At the PET-OMAD, anharmonic (SCPH), on a structure that the potential relaxed and DFT didn't level, Ca2(O2)F2 (C2/m) (temperature: 300) shows a lowest static phonon frequency in the supercell at 300 K (SCPH, machine-learned potential) of 88 1/cm, a static ω of the softest cell-doubling phonon (T = 300 K, SCPH, ML potential) of 90 1/cm, a σ^A (300 K, SCPH, MLIP, incl. zero-point motion) of 0.28, a vibrational free energy F$_{vib}$ at T = 300 K (SCPH, ML potential) of 24.8 meV per atom, a temperature above which the structure is dynamically stable by SCPH with a machine-learning interatomic potential of 0.0 K and a lattice anharmonicity σ at 300 K (SCPH with a machine-learned force field, zero-point effects omitted) of 0.27.
According to PET-OMAD, anharmonic (SCPH), on a structure that the potential relaxed and DFT didn't, CsZr2Sb3O12 (R-3c) (temperature: 300) has a lowest static phonon frequency in the supercell at 300 K (SCPH, machine-learned potential) of -34 1/cm, a static ω of the softest cell-doubling phonon (T = 300 K, SCPH, ML potential) of -34 1/cm, a lowest static optical phonon frequency at Γ, if that mode is polar (SCPH, ML potential, 300 K) of -26 1/cm, a σ^A (300 K, SCPH, MLIP, incl. zero-point motion) of 0.30, a temperature above which the structure is dynamically stable by SCPH with a machine-learning interatomic potential of 1080 K and a lattice anharmonicity σ at 300 K (SCPH with a machine-learned force field, zero-point effects omitted) of 0.33.
According to PET-OMAD, anharmonic (SCPH), on a structure that the potential relaxed and DFT didn't, Ta$_{6}$Ca$_{4}$O$_{19}$ (I23, cubic) (temperature: 300) has a lowest static phonon frequency in the supercell at 300 K (SCPH, machine-learned potential) of 30 1/cm, a static ω of the softest cell-doubling phonon (T = 300 K, SCPH, ML potential) of 30 1/cm, a lowest static optical phonon frequency at Γ, if that mode is polar (SCPH, ML potential, 300 K) of 47 1/cm, a σ^A (300 K, SCPH, MLIP, incl. zero-point motion) of 0.26, a vibrational free energy F$_{vib}$ at T = 300 K (SCPH, ML potential) of 32.8 meV per atom and a temperature above which the structure is dynamically stable by SCPH with a machine-learning interatomic potential of 0.0 K.